crystal	symmetry	case	theory	result
(100) CaYAgS3 surface	No. 11	14.6 Å thin film	hybrid DFT (HSE06)	mean NN distance 2.606 Å; film thickness measured between the outermost atomic centers 13.52 Å; smallest interatomic separation 2.437 Å
(001) BaCuGa2 surface	No. 63	7.1 Å thin film	DFT (r2SCAN)	mean NN distance 2.638 Å; film thickness measured between the outermost atomic centers 5.680 Å; smallest interatomic separation 2.390 Å
AgCl	R3m	(11-20) surface, 4.2 Å film	DFT (r2SCAN)	mean NN distance 2.461 Å; film thickness measured between the outermost atomic centers 2.913 Å; smallest interatomic separation 2.441 Å
AuBi	-	thin film exposing the (10-10) face, roughly 12 Å in thickness, outermost Bi sites occupied by Pb	DFT (PBEsol)	mean NN distance 2.835 Å; height difference Δz between the highest and lowest atoms 10.29 Å; nearest-neighbour separation between a substitutional atom and the host film 2.921 Å
(10-11) Ca3N2 surface	No. 164	8.9 Å thin film	hybrid DFT (HSE06)	mean NN distance 2.374 Å; film thickness measured between the outermost atomic centers 8.000 Å; smallest interatomic separation 2.286 Å
(010) ScSbTe surface	No. 62	8.1 Å thin film	DFT (r2SCAN)	mean NN distance 2.904 Å; film thickness measured between the outermost atomic centers 7.019 Å; smallest interatomic separation 2.844 Å
(10-10) ordered W0.625Mo0.375 surface	No. 155	4.1 Å thin film	DFT (r2SCAN)	mean NN distance 2.481 Å; film thickness measured between the outermost atomic centers 2.378 Å; smallest interatomic separation 2.402 Å
Ag2Cu7	Immm	(110) surface, 4.2 Å film	DFT (r2SCAN)	mean NN distance 2.491 Å; film thickness measured between the outermost atomic centers 2.167 Å; smallest interatomic separation 2.429 Å